First-principles data

Formula & Space group & Case & Functional & V/N [Å³ per atom] \\
\hline
Pb6Se5Te & P-3m1 & - & MS2 & 29 \\
ordered Ba$_{0.5}$Sr$_{0.5}$Co$_2$P$_4$ & P4/mmm & +1% isotropic strain within the (001) plane & optB86b-vdW & 17 \\
BiAlO$_3$ & P2$_1$/m & - & MACE-MPA-0 (machine-learned potential) & 14 \\
IrPd3 & Pm-3m & - & DFT (PBEsol) & 14 \\